crystal & method & remark & ΔE$_{elec}$ of reaction [eV] & free energy change of the reaction at 200 °C, 1 bar of each gas [eV] & free energy change of the reaction at 300 °C, 1 bar of each gas [eV] & free energy change of the reaction at 400 °C, 1 bar of each gas [eV] \\
\hline
reaction IrH(PF3)4(g) + 23/2 H2O(g) → Ir(s) + 23/4 O2(g) + 4 PH3(g) + 12 HF(g) & r2SCAN+rVV10//rev-vdW-DF2 & this method missed its lab check, putting depositions too far uphill & 37.19 & 29.30 & 27.96 & 26.61 \\
reaction Ru(C2H5)Cp(CO)2(g) + 7 NH3(g) → Ru(s) + 7 HCN(g) + 2 CO(g) + 12 H2(g) & r2SCAN+rVV10//rev-vdW-DF2 & this method missed its lab check, putting depositions too far uphill & 18.70 & 7.52 & 5.78 & 4.02 \\
reaction Rh(CH2CHCHCH2)Cp(g) + 9 (CH3)2NNH2(g) → Rh(s) + 9 CH3NCH2(g) + 9 HCN(g) + 29/2 H2(g) & optB88-vdW//rev-vdW-DF2 & this method missed its lab check, putting depositions too far uphill & 14.01 & -5.87 & -9.13 & -12.45 \\
the reaction MoCp(CO)2(NO)(g) + 4 HCOOH(g) → Mo(s) + 11 CO(g) + 13/2 H2(g) + 1/2 N2(g) & r2SCAN+rVV10//rev-vdW-DF2 & this method missed its lab check, putting depositions too far uphill & 12.32 & 1.73 & -0.09 & -1.91 \\